Calculated properties

At the rev-vdW-DF2 level, the band of the rock of CH3 bonded to Al (the 2nd highest in wavenumber of 4 such; one mode per cell) at the reacting site before the step AlMe2* → AlMe* + Me* (earlier: AlMe3 monomer dissociates at its bond to Me) on uncovered amorphous InGaZnO4 (lateral cell size 1.2 nm²) (remark: not checked against measurements; one small patch, and a learned potential made the glass) shows an infrared band strength per cell for out-of-plane polarisation of 18 km/mol.